Task: estimate the DFT-PBE result for W2CrReO12 (I4/mmm) (remark: doubtful: the cell and its end members may not have kept one structure).
Answer: formation energy referenced to the P4/mmm phases of WReO6 and WCrO6 -23.41 meV/atom